Computed values

Q: What does HSE06 ΔSCF on r²SCAN+rVV10 geometries give for a surface Hf atom (bonded to 6 O, and to O of the adsorbate; 1.8 Å below the adsorbate-free surface's top heavy atom) beside intact adsorbed COS on hydroxylated monoclinic HfO2(-111), with 2.3 terminal OH and 2.3 bridging OH per nm² (coverage 0.76 per nm²) (remark: its lab check passed, but had no case like this; at best metastable, as a reacted form is lower; less sure for a transition metal in a compound)?
A: The binding energy offset of the hafnium 4f7/2 photoemission peak from the substrate's own peak is 0.31 eV.